Formula & Space group & System & Functional & Remark & Magnetic moment [μB per atom] \\
\hline
RuFe2Pd (110) & P4/mmm & thickness t = 8.4 Å & PBEsol & not the ground state & 1.77 \\
Co2Si & Pnma & (100) surface, 4.9 Å film & PBE & - & 0.69 \\
CrBr3 & R-3 & 2D slab, 1-layer slab & PBE & - & 0.75 \\
Mn3Al & Fm-3m & - & WC & not the ground state; doubtful: the run may have ended in a false, metastable or unconverged electronic or spin state & 0.65 \\
VAu4 (110) & I4/m & thickness t = 13.6 Å & LDA & - & 0.43 \\
CoCuAl & F-43m & - & PBE & - & 0.21 \\
RuFe2 & Fmmm & (001) surface, 12.4 Å film & PBE & - & 1.99 \\
C14 ZrMn2 & P63/mmc & - & PBEsol & - & 0.32 \\
NiAs-type FeTe (11-20) & - & thickness t = 4.0 Å & r2SCAN & - & 1.63 \\
Fe4Co & - & (100) slab, roughly 11 Å in thickness, corresponding to a {211} face of the cubic parent & PBEsol & - & 2.44 \\
MnFe2Ni9 & P-3m1 & (0001) surface, 18.2 Å film & PBEsol & - & 1.19 \\
NiCr2Se4 & Fd-3m & - & LDA & doubtful & 0.63 \\
Co2NiAl (100) & I4/mmm & thickness t = 7.1 Å & PBE & - & 0.79 \\
Co2FeAl & Fm-3m & (110) surface, 4.0 Å film & WC & - & 1.23 \\
FeCu4Al5 (010) & C2/m & thickness t = 4.0 Å & PBEsol & - & 0.15 \\
CoCu2 & P-3m1 & - & revPBE & - & 0.55 \\